With r2SCAN, we obtain for cubic Rb2SiF6 (+1% uniaxial strain along [001]) a volume of 16.5 Å^3/atom.